Formula & Symmetry & System & Theory & Remark & Quadrupole coupling eQVzz/h of ¹⁷O [MHz] & Net spin on the atom (in its Voronoi cell) [electrons] \\
\hline
monoclinic HfO2 & P21/c & Ni on Hf's site, charge -1, spin 1/2, about C1 symmetry, nucleus: O with 1 Ni at 1.86 Å and 2 Hf at 2.05 to 2.06 Å, 1.86 Å from the atom with the most spin & r²SCAN on HSE06 geometries & the ground state is unsure & -6.00 & -0.029 \\
α-quartz SiO$_{2}$ & - & (C$_{O}$–P$_{Si}$) defect complex, charge +1, spin 1, about C1 symmetry, nucleus: O with 1 P at 1.53 Å and 1 Si at 1.68 Å, 2.66 Å from the atom with the most spin & r²SCAN on HSE06 geometries & - & -6.96 & 0.058 \\